Computed values

Nb2CoAl3 (space group P63/mmc) by r2SCAN-L -> DOS near E_F (about ±0.4 eV) 0.705 states/eV per atom
Ti5Sn3 (space group P63/mcm), Sb substituting for Sn, 1 in 12 by LAK -> DOS near E_F (about ±0.4 eV) 0.799 states/eV per atom
Nb7Mo5 (space group Cmmm), point defect Ti_Mo (next to 4 Mo and 4 Nb), 1/10 substitution by BEEF-vdW -> DOS near E_F (about ±0.4 eV) 0.977 states/eV per atom
Sc3Hf (space group Pmmn) by OFR2 -> DOS near E_F (about ±0.4 eV) 1.481 states/eV per atom